First-principles data

| Crystal | Case | Method | Remark | r(O-Si) [Å] | Substrate–adsorbate bond distance d(O–Hf) [Å] |
|---|---|---|---|---|---|
| OH-terminated α-cristobalite SiO₂(101) bearing 4.9 single Si–OH groups per square nanometer | surface O atom (bonded to Si, and to Hf of the adsorbate; 0.3 Å below the adsorbate-free surface's top heavy atom) beside the adsorbed product of the step O-HfI3* + NH3 → O-HfI2(NH2)* + HI (earlier: HfI4 binds at O-H and loses I as HI), adsorbed at an areal density of 0.61/nm² | r2SCAN+rVV10 | the product may have lower forms | 1.62 | 1.92 |